ZrWS5 (space group Pc)
functional: r2SCAN+rVV10
volume: 20 Å^3/atom

Mn1 Se3 Zr1 (space group R-3)
functional: r2SCAN+rVV10
max. atomic moment: 4.32 μB
saturation magnetization: 0.00 T
lowest energy among non-FM spin configurations, referenced to FM: -25 meV per magnetic atom

LiMg2FeTe4 (space group I-42m)
functional: r²SCAN
K0: 32 GPa

C2 Co1 Th1 Y1 (space group I4mm)
functional: r²SCAN
max. atomic moment: 1.63 μB
saturation magnetization: 0.00 T
absolute spin polarisation at the Fermi level: 0.00 %
lowest energy among non-FM spin configurations, referenced to FM: -16 meV per magnetic atom

Ba1 In2 Se5 Sr1 (space group Pbca)
functional: r²SCAN
ρ: 5.12 g cm⁻³
energy relative to competing phases: 40 meV per atom
cohesive energy per atom: 3.84 eV atom⁻¹

O4 Ra2 Ti1 (space group Pnma)
functional: HSE
calculated band gap: 5.3 eV

Al1 Cu15 Fe3 N1 O38 Sc16 Ti1 (space group P3)
functional: r2SCAN+U
remark: the magnetic order is undecided
magnetization M: 0.1 μ_B/atom

Co6 Pt1 Rh1 (space group P-6m2)
functional: r²SCAN
ρ: 11.44 g cm⁻³
energy relative to competing phases: 17 meV per atom
cohesive energy per atom: 4.98 eV atom⁻¹
electronic DOS g(EF): 0.81 per eV per atom